Calculated properties

Compound	Symmetry	Theory	Remark	Result
Sr3MnCrN4	C2	r²SCAN+rVV10	-	mass per unit volume 5.15 g/cc; energy above the convex hull of competing phases 131 meV atom⁻¹; atomization energy per atom 4.46 eV atom⁻¹
Cl₂CsI	No. 166	DD-r²SCANH with spin-orbit coupling	-	DD-r²SCANH Eg(min. direct) − Eg(fundamental) 0.23 eV
O₇V₃	No. 12	DFT-r2SCAN	the magnetic order is undecided	net magnetization 0.10 μB per atom
Cu₂GeMn₂S₅	No. 5	a study of an altermagnet's splitting in HSE06 (with r²SCAN's k-mesh correction)	from a coarse k-mesh	HSE06-calculated average altermagnetic (AM) splitting of opposite-spin bands 0.039 eV
B₂BaHfO₆	No. 148	DFT-r2SCAN	-	computed Eg^dir 5.41 eV
MgS2O7	P21	DFT-PBE	-	volume 14.2 A^3/atom
Hf₂LuO₆Rb	No. 26	DFT-r2SCAN	-	net magnetization 0.00 μB per atom
RbEuGdF6	P-3	DFT-PBE	-	volume 17.2 A^3/atom
GdLuCu2Ge2	P3m1	DFT-r2SCAN	-	maximum local magnetic moment 7.07 μ_B; magnetisation μ0M 0.00 T; absolute DOS spin polarization at EF 0.0 %; lowest energy among non-FM spin configurations, referenced to FM 0.0 meV per magnetic atom
AuO₄Ta	No. 15	DFT-r2SCAN	-	mass per unit volume 9.09 g/cc; energy above the convex hull of competing phases 55 meV atom⁻¹; atomization energy per atom 5.60 eV atom⁻¹
CsFe₂S₃	No. 63	DFT-r2SCAN	-	maximum local magnetic moment 3.11 μ_B; magnetisation μ0M 0.00 T
AlLaSi	No. 119	DFT-r2SCAN	-	formation energy -0.71 eV atom⁻¹
PaPtSi	No. 156	DFT-r2SCAN	-	mass per unit volume 12.88 g/cc; energy above the convex hull of competing phases -133 meV atom⁻¹; atomization energy per atom 6.63 eV atom⁻¹; N(EF) 0.87 per eV per atom
Bi2Te2BrCl	Pm	DFT-HSE06	-	computed energy band gap 1.80 eV
FeSiU	No. 62	DFT-r2SCAN	-	formation energy -0.33 eV atom⁻¹
Cs₃CuF₅	No. 127	DFT-r2SCAN	the magnetic order is undecided	net magnetization 0.11 μB per atom